tetragonal Li4VH4 (I4/m) was studied in GGA-PBEsol (remark: not the ground state; doubtful), where its lattice parameter c equals 3.993 Å.
Within GGA-PBE, ilmenite-type ZnGeO3 (R-3) (+0.5% biaxial strain in the (10-10) plane) is found to have a lattice parameter c of 14.12 Å, a density of 5.955 g/cc, an average nearest-neighbor distance of 1.928 Å, a shortest bond length from Zn to its first coordination sphere of 2.015 Å, a maximum first-shell bond length around zinc of 2.026 Å and a relative change in the (10-10) interplanar spacing of -0.390 %. In the lab, ZnGeO3 (ilmenite type, high-pressure phase, R-3) shows a = 4.957, c = 13.86 Å.
hexagonal InAlO3 (P6_3/mmc) (-1% biaxial strain in the (10-10) plane) was studied in GGA-PBE, where its lattice parameter c equals 11.90 Å, its density equals 5.669 g/cc, its average nearest-neighbor distance equals 1.946 Å, its shortest bond length from Al to its first coordination sphere equals 1.884 Å, its maximum first-shell bond length around aluminum equals 1.905 Å and its relative change in the (10-10) interplanar spacing equals 0.954 %.
rhombohedral Al2Se2Te (R3m) was studied in PBE+D3(BJ) (remark: doubtful), where its lattice parameter c equals 28.25 Å.
Within GGA-PBE, MgB2TiO6 (R-3) (-1.6% biaxial strain in the (11-20) plane) is found to have a lattice parameter c of 14.53 Å, a density of 3.441 g/cc, an average nearest-neighbor distance of 1.514 Å, a shortest bond length from O to its first coordination sphere of 1.383 Å, a maximum first-shell bond length around oxygen of 1.386 Å and a relative change in the (11-20) interplanar spacing of 0.813 %.
Within r²SCAN, tetragonal LiMgH2 (P4/mmm) (remark: doubtful) is found to have a lattice parameter c of 3.416 Å.
Within GGA-PBE, tetragonal Hf2ZrTiO8 (I-42m) (-1.6% uniaxial strain along [100]) is found to have a lattice parameter c of 10.58 Å, a density of 7.752 g/cc, an average nearest-neighbor distance of 1.976 Å, a shortest bond length from Hf to its first coordination sphere of 2.039 Å, a maximum first-shell bond length around hafnium of 2.052 Å and a mean transverse normal strain of 0.770 %.
Within GGA-PBEsol, hexagonal Li3Bi (P6_3/mmc) (+1.6% uniaxial strain along [11-20]) is found to have a lattice parameter c of 8.426 Å, a density of 4.592 g/cc, an average nearest-neighbor distance of 2.740 Å, a shortest bond length from Li to its first coordination sphere of 2.739 Å, a maximum first-shell bond length around lithium of 3.134 Å and a mean transverse normal strain of -0.173 %. Measurements on unstrained Li3Bi (cubic, Fm-3m) find a density of 4.98 g/cm³.
trigonal Zr2SSe3 (P-3m1) was studied in PBE+D3(BJ) (remark: doubtful), where its lattice parameter c equals 23.84 Å.
Ge2SiN4 (I-42d) (+3% uniaxial strain along [100]) was studied in GGA-PBE, where its lattice parameter c equals 6.592 Å, its density equals 4.925 g/cc, its average nearest-neighbor distance equals 1.787 Å, its shortest bond length from Ge to its first coordination sphere equals 1.867 Å, its maximum first-shell bond length around germanium equals 1.875 Å and its mean transverse normal strain equals -1.051 %.
O3-NiO2 was studied in PBE+D3(BJ) (remark: doubtful), where its lattice parameter c equals 14.42 Å.
Within PBE+D3(BJ), tetragonal HgZn2PSb (P4mm) (remark: doubtful) is found to have a lattice parameter c of 7.889 Å and an average distance from the Sb site to its 5 nearest neighbors of 2.811 Å.
Within PBE+D3(BJ), alpha-SnO (+1.6% biaxial strain in the (100) plane) is found to have a lattice parameter c of 4.824 Å, a density of 6.300 g/cc, an average nearest-neighbor distance of 2.234 Å, a shortest bond length from O to its first coordination sphere of 2.234 Å, a maximum first-shell bond length around oxygen of 2.256 Å and a relative change in the (100) interplanar spacing of -1.643 %. When unstrained SnO (litharge type (B10), P4/nmm) is measured, c = 4.816 Å. When unstrained SnO (tP4, P4/nmm) is measured, the density is 6.45 g/cm³.
rhombohedral YScInAlO6 (R3) (-1.5% uniaxial strain along [1-100]) was studied in GGA-PBE, where its lattice parameter c equals 14.34 Å, its density equals 5.131 g/cc, its average nearest-neighbor distance equals 2.017 Å, its shortest bond length from O to its first coordination sphere equals 1.949 Å, its maximum first-shell bond length around oxygen equals 2.401 Å and its mean transverse normal strain equals 0.529 %.
Within GGA-PBEsol, trigonal Ge3C (P3m1) (-1.2% biaxial strain in the (10-10) plane) is found to have a lattice parameter c of 11.92 Å, a density of 5.716 g/cc, an average nearest-neighbor distance of 2.124 Å, a shortest bond length from C to its first coordination sphere of 1.969 Å, a maximum first-shell bond length around carbon of 2.172 Å and a relative change in the (10-10) interplanar spacing of 0.803 %.
Within GGA-PBE, tetragonal HfZrCo6B (P4mm) (-3.6% biaxial strain in the (100) plane) is found to have a lattice parameter c of 7.079 Å, a density of 10.13 g/cc, an average nearest-neighbor distance of 2.176 Å, a shortest bond length from B to its first coordination sphere of 1.856 Å, a maximum first-shell bond length around boron of 1.980 Å and a relative change in the (100) interplanar spacing of 2.883 %.
tetragonal Cu2ZnO4 (I4_1/a) (-0.5% biaxial strain in the (110) plane) was studied in GGA-PBEsol, where its lattice parameter c equals 8.019 Å, its density equals 5.992 g/cc, its average nearest-neighbor distance equals 1.867 Å, its shortest bond length from Cu to its first coordination sphere equals 1.848 Å, its maximum first-shell bond length around copper equals 1.859 Å and its relative change in the (110) interplanar spacing equals 0.762 %.
Within PBE+D3(BJ), hexagonal BiTaC2 (P6_3mc) (remark: doubtful) is found to have a lattice parameter c of 14.17 Å.
Within GGA-PBE, CoNi2Si6 (I4/mmm) (+2% uniaxial strain along [100]) is found to have a lattice parameter c of 16.02 Å, a density of 4.808 g/cc, an average nearest-neighbor distance of 2.328 Å, a shortest bond length from Si to its first coordination sphere of 2.319 Å, a maximum first-shell bond length around silicon of 2.727 Å and a mean transverse normal strain of -0.573 %.
rhombohedral CdZnS2 (R3m) (-1.5% biaxial strain in the (10-10) plane) was studied in GGA-PBEsol, where its lattice parameter c equals 19.26 Å, its density equals 4.649 g/cc, its average nearest-neighbor distance equals 2.357 Å, its shortest bond length from S to its first coordination sphere equals 2.296 Å, its maximum first-shell bond length around sulfur equals 2.495 Å and its relative change in the (10-10) interplanar spacing equals 1.567 %.
rhombohedral ScGaN2 (R-3m) (+3% uniaxial strain along [11-20]) was studied in GGA-PBEsol, where its lattice parameter c equals 14.74 Å, its density equals 5.665 g/cc, its average nearest-neighbor distance equals 2.097 Å, its shortest bond length from Ga to its first coordination sphere equals 2.070 Å, its maximum first-shell bond length around gallium equals 2.212 Å and its mean transverse normal strain equals -0.720 %.
Within GGA-PBEsol, rhombohedral ZnSiN2 (R3m) (-3% biaxial strain in the (10-10) plane) is found to have a lattice parameter c of 15.01 Å, a density of 5.003 g/cc, an average nearest-neighbor distance of 1.761 Å, a shortest bond length from N to its first coordination sphere of 1.647 Å, a maximum first-shell bond length around nitrogen of 2.023 Å and a relative change in the (10-10) interplanar spacing of 2.363 %.
Within GGA-PBEsol, monoclinic LiFeS2O8 (C2/m) (remark: doubtful) is found to have a lattice parameter c of 6.699 Å.
Within GGA-PBEsol, rhombohedral Co4GeSi3 (R3) (+1% biaxial strain in the (10-10) plane) is found to have a lattice parameter c of 7.789 Å, a density of 7.391 g/cc, an average nearest-neighbor distance of 2.315 Å, a shortest bond length from Si to its first coordination sphere of 2.292 Å, a maximum first-shell bond length around silicon of 2.794 Å and a relative change in the (10-10) interplanar spacing of -0.751 %.
MgZn2O3 (P3m1) (-0.75% biaxial strain in the (10-10) plane) was studied in GGA-PBEsol, where its lattice parameter c equals 15.40 Å, its density equals 4.770 g/cc, its average nearest-neighbor distance equals 1.969 Å, its shortest bond length from Zn to its first coordination sphere equals 1.970 Å, its maximum first-shell bond length around zinc equals 1.986 Å and its relative change in the (10-10) interplanar spacing equals 0.818 %.
Within DFT-LDA, tetragonal La2Pt3Pd3 (P-4m2) (-2% biaxial strain in the (100) plane) is found to have a lattice parameter c of 8.068 Å, a density of 14.14 g/cc, an average nearest-neighbor distance of 2.858 Å, a shortest bond length from Pt to its first coordination sphere of 2.858 Å, a maximum first-shell bond length around platinum of 2.935 Å and a relative change in the (100) interplanar spacing of 2.458 %.
PdCo2Si6 (P-3m1) (-3% biaxial strain in the (10-10) plane) was studied in DFT-LDA, where its lattice parameter c equals 9.467 Å, its density equals 5.559 g/cc, its average nearest-neighbor distance equals 2.262 Å, its shortest bond length from Pd to its first coordination sphere equals 2.399 Å, its maximum first-shell bond length around palladium equals 2.528 Å and its relative change in the (10-10) interplanar spacing equals 4.167 %.
Within GGA-PBE, La2NiLiSb4 (P-4m2) (+1% biaxial strain in the (100) plane) is found to have a lattice parameter c of 10.22 Å, a density of 6.764 g/cc, an average nearest-neighbor distance of 2.930 Å, a shortest bond length from Ni to its first coordination sphere of 2.619 Å, a maximum first-shell bond length around nickel of 2.637 Å and a relative change in the (100) interplanar spacing of -0.673 %.
trigonal YScAl2O6 (P-3m1) (-1.2% biaxial strain in the (10-10) plane) was studied in r²SCAN, where its lattice parameter c equals 11.34 Å, its density equals 4.316 g/cc, its average nearest-neighbor distance equals 1.906 Å, its shortest bond length from Y to its first coordination sphere equals 2.213 Å, its maximum first-shell bond length around yttrium equals 2.221 Å and its relative change in the (10-10) interplanar spacing equals 1.195 %.
Within GGA-PBE, rhombohedral Ti2NbRu4Al (R-3m) (-0.8% biaxial strain in the (11-20) plane) is found to have a lattice parameter c of 21.27 Å, a density of 8.825 g/cc, an average nearest-neighbor distance of 2.616 Å, a shortest bond length from Nb to its first coordination sphere of 2.635 Å, a maximum first-shell bond length around niobium of 2.674 Å and a relative change in the (11-20) interplanar spacing of 0.668 %.
rhombohedral ScAlN2 (R-3m) (-0.5% biaxial strain in the (10-10) plane) was studied in GGA-PBEsol, where its lattice parameter c equals 14.61 Å, its density equals 4.292 g/cc, its average nearest-neighbor distance equals 2.101 Å, its shortest bond length from N to its first coordination sphere equals 2.074 Å, its maximum first-shell bond length around nitrogen equals 2.189 Å and its relative change in the (10-10) interplanar spacing equals 0.263 %.
Within r²SCAN, ThRh2Si2 (I4/mmm) (+1.2% biaxial strain in the (100) plane) is found to have a lattice parameter c of 10.24 Å, a density of 9.497 g/cc, an average nearest-neighbor distance of 2.567 Å, a shortest bond length from Si to its first coordination sphere of 2.417 Å, a maximum first-shell bond length around silicon of 2.511 Å and a relative change in the (100) interplanar spacing of -1.062 %.